Simulation summary

DFT-r2SCAN predicts that an O atom (bonded to 3 Ga; 3.71 Å from the defect) at an O vacancy (charge +2; the missing O was bonded to 4 In; nearest metals In at 2.4 Å, In at 2.6 Å, In at 2.6 Å, In at 2.7 Å and Ga at 3.8 Å) in amorphous mixed oxide of indium, gallium and zinc in the atomic proportions 3:2:1 (remark: not checked against measurements; a learned potential made the glass; without the cell's charged background, about 0.2 eV higher per unit of positive charge; with the core hole its sign may differ) has an O 1s XPS binding energy shift (initial-state approximation) referenced to the mean of all O sites in the defect-free film of 0.38 eV and an O 1s BE shift (initial state only, same atom, defective minus pristine) of -0.07 eV. DFT-r2SCAN predicts that an O atom (bonded to 1 In and 2 Ga; 3.54 Å from the defect) at interstitial H (charge +1; as a hydroxyl; nearest metals Ga at 2.4 Å, Ga at 2.5 Å, In at 2.7 Å, Ga at 2.8 Å and Ga at 3.0 Å) in amorphous indium-gallium oxide (1:5 In:Ga) (remark: not checked against measurements; a learned potential made the glass; without the cell's charged background, about 0.2 eV higher per unit of positive charge; with the core hole its sign may differ) has an O 1s XPS binding energy shift (initial-state approximation) referenced to the mean of all O sites in the defect-free film of 0.26 eV and an O 1s BE shift (initial state only, same atom, defective minus pristine) of 0.25 eV. DFT-r2SCAN gives an O atom (bonded to 1 In, 1 Ga and 1 Zn; 3.32 Å from the defect) at an O vacancy holding one H (charge +1; as H on metal; the missing O was bonded to 3 In; nearest metals In at 2.0 Å, In at 2.3 Å, In at 2.5 Å, Zn at 3.6 Å and In at 3.7 Å) in amorphous mixed oxide of indium, gallium and zinc in the atomic proportions 3:1:2 (remark: not checked against measurements; a learned potential made the glass; without the cell's charged background, about 0.2 eV higher per unit of positive charge; with the core hole its sign may differ) an O 1s XPS binding energy shift (initial-state approximation) referenced to the mean of all O sites in the defect-free film of -0.23 eV and an O 1s BE shift (initial state only, same atom, defective minus pristine) of -0.15 eV. DFT-r2SCAN predicts that an O atom (bonded to 2 In and 2 Ga; 3.96 Å from the defect) at interstitial H (charge -1; as a hydroxyl; nearest metals Ga at 2.5 Å, Ga at 2.6 Å, Zn at 2.6 Å, In at 2.7 Å and Ga at 2.8 Å) in amorphous InGaZnO4 (cooled at 270 K/ps) (remark: not checked against measurements; a learned potential made the glass; it may ionize in a larger cell; metals trap two of the electrons, and in HSE06 such forms are almost never as stable as charge +1; includes a lasting rearrangement of the glass; without the cell's charged background, about 0.2 eV higher per unit of positive charge; with the core hole its sign may differ) has an O 1s XPS binding energy shift (initial-state approximation) referenced to the mean of all O sites in the defect-free film of 0.23 eV and an O 1s BE shift (initial state only, same atom, defective minus pristine) of 0.20 eV. DFT-r2SCAN predicts that an O atom (bonded to 3 Zn; 3.93 Å from the defect) at interstitial H (charge -1; as H on metal; nearest metals Zn at 1.7 Å, Zn at 1.7 Å, In at 2.7 Å, In at 3.0 Å and Zn at 3.0 Å) in amorphous indium-zinc oxide (1:5 In:Zn) (remark: not checked against measurements; a learned potential made the glass; usually not the lowest form at this charge; without the cell's charged background, about 0.2 eV higher per unit of positive charge; with the core hole its sign may differ) has an O 1s XPS binding energy shift (initial-state approximation) referenced to the mean of all O sites in the defect-free film of -0.81 eV and an O 1s BE shift (initial state only, same atom, defective minus pristine) of -0.07 eV. DFT-r2SCAN gives an O atom (neighbours In at 2.08 Å (which has 5 O), In at 2.11 Å (6 O), In at 2.16 Å (6 O)) in amorphous In-Ga-Zn oxide (In:Ga:Zn = 10:1:1) (defect-free, quenched sample 2) (remark: not checked against measurements; a learned potential made the glass) an O 1s XPS binding energy shift (initial-state approximation) referenced to the mean of all O sites in the defect-free film of -0.67 eV. DFT-r2SCAN predicts that an O atom (bonded to 4 In; 3.67 Å from the defect) at an O vacancy (charge 0; the missing O was bonded to 3 In; nearest metals In at 1.7 Å, In at 2.0 Å, In at 2.6 Å, In at 3.8 Å and In at 3.8 Å) in In$_2$O$_3$ in the amorphous phase (remark: not checked against measurements; a learned potential made the glass; it may ionize in a larger cell; with the core hole its sign may differ) has an O 1s XPS binding energy shift (initial-state approximation) referenced to the mean of all O sites in the defect-free film of -0.15 eV and an O 1s BE shift (initial state only, same atom, defective minus pristine) of -0.02 eV. DFT-r2SCAN predicts that an O atom (bonded to 3 In and 1 Zn; 3.42 Å from the defect) at an O vacancy holding one H (charge -1; as H on metal; the missing O was bonded to 3 In and 1 Zn; nearest metals In at 1.7 Å, Zn at 2.1 Å, In at 2.5 Å, In at 2.6 Å and In at 3.4 Å) in amorphous mixed oxide of indium, gallium and zinc in the atomic proportions 5:1:3 (remark: not checked against measurements; a learned potential made the glass; it may ionize in a larger cell; metals trap two of the electrons, and in HSE06 such forms are almost never as stable as charge +1; without the cell's charged background, about 0.2 eV higher per unit of positive charge; with the core hole its sign may differ) has an O 1s XPS binding energy shift (initial-state approximation) referenced to the mean of all O sites in the defect-free film of 0.00 eV and an O 1s BE shift (initial state only, same atom, defective minus pristine) of -0.17 eV.